With r²SCAN+rVV10, we obtain for a free-standing (100) film of 6 cation layers cut from polar orthorhombic (Pca21) Hf0.5Zr0.5O2 (polar axis c, Hf and Zr in alternate planes, 1×2 cell, bare, doped with 1 Zn for Hf and 1 O vacancy per 51 Å² cell, dopants in the second cation layer at the face with the lower vacuum level before doping) (remark: not checked against measurements) a mean Zn ECoN of 3.8, a mean zinc bond length ⟨d⟩ of 1.940 angstrom, an average q_Bader(Zn) of 1.32 e, a distance from the O vacancy to the nearest Zn atom of 2.38 angstrom and a mean bond-vector change far from the dopant atoms of 0.12 angstrom.